formula; space group; theory; mass per unit volume [g/cm^3]; ΔE vs. competing phases [meV per atom]
Sr3Mn4O9; P-6m2; r2SCAN+U; 5.22; 99